Formula  Case  Functional  Remark  Result
EtOH adsorbed on hydroxylated bixbyite In2O3(111), with 3.4 bridging OH per nm²  coverage 0.56 per nm², intact  rev-vdW-DF2//r2SCAN+rVV10  not checked against measurements  adsorption energy (negative if bound) -1.10 eV
a-InGaZnO4 at a low density of 5.53 g/cm³  O atom (bonded to 1 In, 1 Ga and 2 Zn; 3.22 Å from the defect) at an O vacancy (charge +2; the missing O was bonded to 2 In and 1 Ga; nearest metals In at 2.4 Å, In at 2.5 Å, Ga at 2.9 Å, Ga at 3.0 Å and Zn at 3.1 Å)  r2SCAN  not checked against measurements; a learned potential made the glass; without the cell's charged background, about 0.2 eV higher per unit of positive charge; with the core hole its sign may differ  initial-state O 1s binding-energy shift (relative to its element's mean in the defect-free film) 0.56 eV; initial-state O 1s binding-energy shift (relative to the same atom without the defect) 0.07 eV
TiF4 adsorbed on Al-terminated Al3Ti(110)  -  detailed balance with unit sticking on RPBE//rev-vdW-DF2  the same calculation in rev-vdW-DF2 missed its lab check on binding energies  log10 of the desorption rate constant in s⁻¹ (200 °C) 5.1; log10 of the desorption rate constant in s⁻¹ (300 °C) 7.2; log10 of the desorption rate constant in s⁻¹ (400 °C) 8.7
methylated amorphous SiO2 (a model of SiOCH), with 2.8 Si-CH3 and 1.4 OH per nm²  reaction OH* + MeSH → SMe* + H2O (MeSH = methanethiol), 1.45 nm² cell  r2SCAN+rVV10  this method missed its lab check on barriers; one patch of a glass that a learned potential made; the slab may have a lower form  activation barrier (from the adsorbed state) 1.60 eV; transition-state energy (relative to the separated reactants) 1.05 eV
reaction of adsorbed TiBr4 with adsorbed AlCl3 to give adsorbed AlBrCl3 and adsorbed TiBr3 on Al-terminated γ-TiAl(110)  -  harmonic transition-state theory on r2SCAN+rVV10//rev-vdW-DF2  the same calculation in rev-vdW-DF2 missed its lab check on barriers; the energy of spin polarization is rev-vdW-DF2's; close to its periodic image, so may depend on the cell's size; the slab's lower magnetic state isn't used; further bonds break past the saddle  log10 of the backward rate constant in s⁻¹ (300 °C, per site at unit coverages) 9.5
oxygen-vacancy–sulfur complex near the interface of an amorphous HfO2 film on amorphous InGaZn4O7  a-HfO2 side of interface 1, d = 0.2 Å  HSE06  one site in one model  net spin moment (charge state +4) 0.00 μB; length of the S atom's shortest bond, to O (charge state +4) 1.574 Å; intrinsic atomic orbital (IAO) charge of the S atom (charge state +4) 0.87 e
gas-phase electron-impact dissociative ionization W(O)H + e⁻ → O⁺ + WH + 2e⁻  -  ωB97M-V//ωB97X-D3(BJ)  not checked against measurements  thermochemical threshold energy at 0 K 20.89 eV
gaseous BH2(OH2)⁻  singlet, in loosely held pieces, anion of: aquadihydridoboron  ωB97X-D3(BJ)  -  Hirshfeld charge on the B atom -0.04 e
HfO2 glass  one N2 molecule  rev-vdW-DF2 on r2SCAN+rVV10 geometries  not checked against measurements; a learned potential made the glass; for the intact gas, which may also react with the glass; in some cells the gas reacts beyond the saddle, or a lower path may be missing, or the gas is partly an ion, which semilocal DFT favours, or the gas only turns or shifts at the saddle  barrier to permeation (highest point of the easiest path through the glass, relative to the free gas, median over 5 cells) 4.84 eV; barrier to diffusion (highest point of the easiest path through the glass, relative to the lowest site, median over 5 cells) 3.58 eV
the gas-phase dissociative ionization e⁻ + SiCl3(NMe2) → SiCl2(NMe2) + Cl⁺ + 2 e⁻  -  r2SCAN-D4//ωB97X-D3(BJ)  not checked against measurements  thermochemical threshold energy at 0 K 17.61 eV
reaction SiHBr2* → SiBr2* + H* on Si-terminated ZrSi2(021) (axes c < a < b)  -  harmonic transition-state theory on optB88-vdW//rev-vdW-DF2  the same calculation in rev-vdW-DF2 missed its lab check on barriers  log10 of the forward rate constant in s⁻¹ (200 °C) 9.3; log10 of the forward rate constant in s⁻¹ (300 °C) 10.0; log10 of the forward rate constant in s⁻¹ (400 °C) 10.5; log10 of the backward rate constant in s⁻¹ (300 °C, per site at unit coverages) 6.5
clean TiN(100) with adsorbed TiCl4  associative (non-dissociative) adsorption at 0.86 nm⁻²  vdW-DF2  -  shortest bond from adsorbate Ti to surface N 1.98 Å
B-Ta2O5  C-for-O substitution (C_O), 8f Wyckoff site, 2 Ta neighbours, mean distance 1.92 Å  r2SCAN with HSE06 band edges  the host's gap is unsure  transition level above valence band (+4/+2) 2.95 eV; transition level below conduction band (+4/+2) 1.79 eV; transition level above valence band (+2/+1) 3.23 eV; transition level below conduction band (+2/+1) 1.51 eV
the gas-phase dissociation Mg(NMe2)(OH)⁻ → Mg(NMe2) + OH⁻  -  ωB97M-V//ωB97X-D3(BJ)  not checked against measurements  dissociation energy at 0 K 3.29 eV
the gas-phase reaction PH2(SiH3) → PH2 + SiH3  -  r2SCAN-D4//PBE0-D3(BJ)  -  bond dissociation enthalpy at 298 K 279.9 kJ/mol
CH2CHO⁻(g) → HCO⁻(g) + CH2(g)  parent molecule: vinoxy radical  ωB97M-V//ωB97X-D3(BJ)  not checked against measurements  dissociation energy at 0 K 5.70 eV
restructured a-Si3N4 with NH2 and NH groups after substituting Cl for 3.4 NH2 groups per nm²  surface area of 1.16 nm² per cell  r2SCAN+rVV10  a rebuilt layer, which a real surface needn't reach; from a provisional projection; one patch of a glass that a learned potential made  mean Cl-Si ICOHP (added Cl bonded to 1 Si) -7.49 eV; mean Cl-Si bond order ICOBI (added Cl bonded to 1 Si) 0.84
single Na atom on free-standing ML 1H-NbS2 with one empty S column  at the saddle point for penetration through the sheet  rev-vdW-DF2  -  distance from the sheet's mid-plane 0.15 Å; Bader charge of Na 0.77 e; Hirshfeld moment of Na 0.00 μB; net spin moment 0 μB; shortest Na-S distance 2.62 Å; shortest Na-Nb distance 3.00 Å
amorphous gallium zinc oxide with an atomic Ga:Zn ratio of 1:2  Ga atom (neighbours O at 1.82, 1.84, 1.87 and 1.88 Å; nearest metal Zn at 2.85 Å), quenched structure 2, no defects  LAK ΔSCF on r2SCAN geometries  not checked against measurements; a learned potential made the glass  core-level Ga 2p binding-energy shift (relative to its element's mean in the defect-free film) -0.36 eV
gaseous Au(PMe3)⁺  cation of: (trimethylphosphine)gold  ωB97M-V//ωB97X-D3(BJ)  -  ground-state spin multiplicity 1
amorphous SiO2 network averaging 1/6 OH group per Si atom (model stoichiometry Si36O75H6)  reaction Si-OH + HCl → Si-Cl + H2O of one molecule with one Si-OH bond, at one typical 1.62 Å bond of the attacked SiO4 unit, leaving O attached to 1 H and 1 Si, its other bond at 122° to this one  transition-state theory on r2SCAN+rVV10  not checked against measurements; the glass is a bond-switching model; may be several orders of magnitude too high; leaves out any barrier to the bond's final parting; no tunnelling or back reaction  log10 of the rate constant in s⁻¹ (once the molecule is beside the bond, 25 °C) -12.4; log10 of the rate per bond in s⁻¹ (in equilibrium with the gas at 1 bar, 25 °C) -13.3
the reaction CHC* → C2* + H* on Ru(10-15)  -  rev-vdW-DF2  this method missed its lab check  activation barrier from the adsorbed reactant 0.74 eV
tetragonal (P42/nmc) phase of Hf0.5Zr0.5O2 doped with Gd on 6.25% of cation sites, with 1.56% of the O sites vacant for charge compensation  εxx = εyy = -1% referred to the polar phase's (111) plane, this phase's own lowest-energy orientation, one SQS realization, Hf15Zr15Gd2O63  PBEsol  not checked against measurements; the tetragonal cell is distorted, and is tetragonal only on average  mean optical permittivity 5.30
amorphous In-Zn oxide (In:Zn = 2:1)  O vacancy holding one H (charge 0; as H on metal; the missing O was bonded to 3 In; nearest metals In at 1.7 Å, Zn at 2.4 Å, In at 2.5 Å, Zn at 2.5 Å and Zn at 3.2 Å)  LAK on r2SCAN geometries  not checked against measurements; a learned potential made the glass; the structure isn't a minimum in HSE06; it may ionize in a larger cell; this form is never the stable one in HSE06  standard deviation of the whole ESR pattern from In, Ga and H hyperfine splittings 368.5 mT; standard deviation of the whole ESR pattern from In, Ga and H hyperfine splittings (without the nucleus that adds most) 18.0 mT; participation ratio of the spin (as a share of a cell of about 170 atoms) 0.038